Calculated properties

## indium gallium oxide (amorphous, 2 In per 1 Ga), In atom (bonded to 5 O; 3.18 Å from the defect) at interstitial H (charge -1; as H on metal; nearest metals Ga at 1.7 Å, In at 1.9 Å, Ga at 3.0 Å, In at 3.2 Å and In at 3.4 Å)
r2SCAN meta-GGA results
remark: not checked against measurements; a learned potential made the glass; the structure isn't a minimum in HSE06; usually not the lowest form at this charge; without the cell's charged background, about 0.2 eV higher per unit of positive charge; with the core hole its sign may differ
In 1s binding energy shift without final-state effects, relative to the In average in the defect-free film: 0.04 eV
change in the atom's initial-state In 1s binding energy on introducing the defect: 0.00 eV

## H at an interstitial site in amorphous In-W-Zn oxide (In:W:Zn = 3:1:2 at. ratio)
DD-PBE0 results
remark: a learned potential made the glass; not checked against measurements; leaves out levels buried in the valence band
site-to-site scatter (1σ) of the occupied KS defect level, charge state -1, hydroxyl and two trapped electrons: 0.36 eV

## Ru$_{2}$Al$_{3}$ in #139, point defect Nb$_{Al}$, the lowest of the inequivalent sites, rich limits set by the pure elements or spontaneous vacancies, ignoring other compounds
PBEsol on r2SCAN geometries results
remark: not checked against measurements
Nb impurity formation energy in the Ru-rich limit, referenced to bulk Nb: -0.98 eV
Nb impurity formation energy in the Al-rich limit, referenced to bulk Nb: 0.14 eV

## indium zinc oxide (amorphous, 1 In per 1 Zn), O atom (bonded to 2 In and 2 Zn; to 1 In and 2 Zn without the defect; 3.68 Å from the defect) at interstitial H (charge +1; as a hydroxyl; nearest metals Zn at 2.5 Å, In at 2.6 Å, In at 2.6 Å, In at 2.7 Å and In at 3.1 Å)
HSE06 on r2SCAN geometries results
remark: such values missed their lab check; a learned potential made the glass; includes a lasting rearrangement of the glass
nuclear quadrupole coupling constant C_Q of ¹⁷O: -2.32 MHz